Calculated properties

Hf5InN6 [C2/m, No. 12] | r2SCAN meta-GGA | ⟨d_NN⟩ (In site, 6-fold coordination): 2.270 Å
RbCuTe [P4/nmm], +1% biaxial strain in the (001) plane, other dimensions held | PET-OMAD-S (machine-learned potential) | strain-induced change in total energy: 1.173 meV per atom | mean in-plane stress σ_∥ (positive = tensile): 0.619 GPa